{"formula": "ZnGa2SiAs4", "sg": "I-42m", "xc": "HISS", "atomic volume [A^3/atom]": 21.9}
{"formula": "LaZnHfAs3", "sg": "P21/m", "xc": "PET-OMat-S (machine-learned potential)", "polycrystalline shear modulus in the Voigt-Reuss-Hill approximation [GPa]": 41.23, "VRH Young's modulus [GPa]": 102.7, "νH": 0.246, "longitudinal acoustic velocity (polycrystalline average) [km s⁻¹]": 4.102, "polycrystalline shear wave velocity [km s⁻¹]": 2.382, "Debye temperature ΘD from the average sound velocity [K]": 276.1}
{"formula": "HfNbV2N4", "sg": "P3m1", "xc": "SevenNet-l3i5 (machine-learned potential)", "remark": "doubtful: it relaxed to a cell whose proportions differ from the given one's by over 8%", "atomic volume [A^3/atom]": 10.1}
{"formula": "KLiNb2O6", "sg": "R3", "xc": "TM", "atomic volume [A^3/atom]": 12.4}
{"formula": "InGeSb", "sg": "P213", "case": "cell parameters taken from AuGeSb", "xc": "PET-OMAD-S (machine-learned potential)", "remark": "without LO-TO splitting", "highest-frequency Γ mode without LO–TO splitting [cm-1]": 234}
{"formula": "Be", "sg": "P63/mmc", "case": "[0001], [11-20] shear strain component = +1.8%", "xc": "CHGNet 0.3.0 (machine-learned potential)", "E_strained − E_unstrained [meV/atom]": 0.226, "τ [GPa]": 0.492}
{"formula": "AgCu", "sg": "P4/mmm", "xc": "N12", "lowest q = 0 optical phonon frequency ν_opt (minus sign if imaginary) [cm-1]": 154.9}
{"formula": "Ge5SSe3Te", "sg": "I4mm", "xc": "PBEsol", "heat of formation [eV atom⁻¹]": -0.20}
{"formula": "TiSi3C4", "sg": "R3m", "case": "at 4 GPa", "xc": "r2SCAN", "volumetric change [%]": -1.839}
{"formula": "MgSnAsSb", "sg": "R3m", "xc": "r2SCAN+D3(BJ)", "heat of formation [eV atom⁻¹]": -0.30}
{"formula": "Cs2CuAuCl6", "sg": "I4/mmm", "xc": "SOGGA11", "calculated lowest direct band-gap energy E_dir [eV]": 0.453}
{"formula": "Al2Sn3SiO11", "sg": "P1", "xc": "rVV10", "average distance between Sn and its 4 nearest neighbours [Å]": 1.981}